scalar-relativistic MP2 predicts that an isolated pair of neutral Nb and Hg atoms (lowest electronic state found, classical scattering by the repulsive part of the potential, by centre-of-mass energy) (remark: not checked against measurements) has a momentum-transfer cross section (at 100 eV) of 5.42 Å² and a momentum-transfer cross section (at 300 eV) of 3.50 Å².